{"formula": "Hf2 S2 Se1 Te1", "sg": "No. 6", "case": "ordered, space group Pm, 40% unlike pairs", "xc": "BEEF-vdW", "remark": "doubtful: it includes the strain energy of another functional's geometry", "energy measured from that of the Pm ordering with an unlike-pair fraction of 60% [meV per atom]": -9.529}